We ran PET-OMAD-S (machine-learned potential) on bismuth monotelluride (P6_3/mmc) and found that its total energy with respect to the NaCl-type structure is 48.00 meV per atom. When rock-salt mercuric selenide (input structure in space group I4/mmm) is calculated with RPA@r²SCAN, the total energy with respect to the NaCl-type structure is -0.30 meV per atom. When TaC (P63/mmc) (started as NiAs type) is calculated with WC (remark: doubtful: it includes the strain energy of another functional's geometry), the total energy with respect to the NaCl-type structure is 365.7 meV per atom. When GeS (F-43m) is calculated with PET-OMAD-S (machine-learned potential) (remark: doubtful: it includes the strain energy of another functional's geometry), the total energy with respect to the NaCl-type structure is 331.1 meV per atom. We ran LDA on niobium(IV) carbide (F-43m) (remark: doubtful: it includes the strain energy of another functional's geometry) and found that its total energy with respect to the NaCl-type structure is 687.7 meV per atom. We ran PBEsol on B2 uranium monoantimonide and found that its total energy with respect to the NaCl-type structure is -85.66 meV per atom, its Poisson's ratio from the Hill-averaged bulk and shear moduli is 0.353, its longitudinal wave velocity of the polycrystalline aggregate is 3.333 km s⁻¹, its vt (polycrystal) is 1.590 km s⁻¹ and its elastic Debye temperature θD is 183.0 K. We ran r2SCAN on cubic zinc(II) selenide (sphalerite-type input structure) and found that its total energy with respect to the NaCl-type structure is -318.6 meV per atom.